Cd1 Mg1 S3 Se1 Zn2 (space group #8)
functional: r2SCAN+D4
average electronic part of the relative permittivity: 5.212
direction-averaged n(0): 2.283

magnesium cadmium oxide Mg5CdO6 (space group #10)
functional: DFT (PBEsol)
formation enthalpy: -2.5 eV atom⁻¹

HfMoGe (space group Pnma), +1% uniaxial strain along [010]
functional: DFT (r2SCAN)
average DOS within approximately ±0.4 eV of the Fermi level: 0.413 states/eV per atom
total energy per atom referenced to zero strain: 0.752 meV atom⁻¹
uniaxial stress (+ tensile, − compressive): 1.446 GPa

SrLiBi (space group P-6m2)
functional: PET-OMat-S (machine-learned potential)
remark: without LO-TO splitting
top zone-centre optical mode: 349 cm-1

Au3 P1 S1 Se3 (space group #8)
functional: DFT (r2SCAN)
formation enthalpy: 0.0 eV atom⁻¹

cadmium titanium bromide CdTiBr6 (space group #148)
functional: BEEF-vdW
formation enthalpy: -1.2 eV atom⁻¹

ScHfSbO6 (space group P312)
functional: DFT (r2SCAN)
theoretical density: 6.718 g/cm^3
mean nearest-neighbor separation: 2.023 Å
cell parameter a: 5.263 Å
c-axis length: 4.547 Å
mean bond length between the Sc site and its 6 nearest neighbours: 2.164 Å

Cl4 S1 Se3 Y4 (space group #42), [100]–[001] shear strain: +2.25%
functional: PET-MAD-S 1.6+D3(BJ) (machine-learned potential)
remark: without LO-TO splitting
top zone-centre optical mode: 276 cm-1